Calculated properties

With ωB97M-V//ωB97X-D3(BJ), we obtain for gaseous Co(vtms)(CO) (name: carbonyl(vinyltrimethylsilane)cobalt) (remark: not checked against measurements; a ground state's spin is unsure) an adiabatic electron affinity (EA_a) of 0.70 eV. With ωB97M-V//ωB97X-D3(BJ), we obtain for gaseous ScCl(NMe2) (name: chloro(dimethylamido)scandium) (remark: not checked against measurements) an adiabatic electron affinity (EA_a) of 0.93 eV.